According to MACE-MPA-0 (machine-learned potential), YSc2Ga2N5 [R3m, No. 160] has an E_f of -1.1 eV/atom.
According to MS2, perovskite CsCdF3 has an E_f of -2.4 eV/atom.